Calculations on Sr2Al3InS8 (Pm, No. 6) with PBE+D3(BJ) yield a CBM effective mass of 1.28 m_e.
With GFN1-xTB (tight binding), we obtain for PbSi5C6 (Cm, No. 8) a CBM effective mass of 0.41 m_e.
Calculations on Tl2ScAlF8 (I4/mmm, No. 139) with r2SCAN yield a CBM effective mass of 0.59 m_e.
Calculations on a 2D slab of AgAlCl4 (silver tetrachloroaluminate) (C2/m, No. 12) (2 monolayers) with LDA yield a CBM effective mass of 0.38 m_e.